When BP (F-43m) with C on 1.56% of the B sites (6.7×10²⁰ cm⁻³) (periodic array of neutral dopants, at the undoped r2SCAN lattice, no spin-orbit coupling) is calculated with DFT (r2SCAN) (remark: not checked against measurements), the number of free electrons per dopant is 1.
We ran HSE06 (partly with r²SCAN force constants) + T-matrix and Boltzmann transport on carbon substituting for nitrogen (C_N) in 2H-AlN (charge state +5, off-site C (interstitial–vacancy-like), free-carrier scattering neglected, defect concentration 1×10²⁰ cm⁻³, directionally averaged) (remark: the same calculation in r2SCAN missed its lab check on dopants that give free carriers; the force constants are rough) and found that its lattice thermal conductivity at 300 K (with only the defect's mass change) is 339 W/(m K).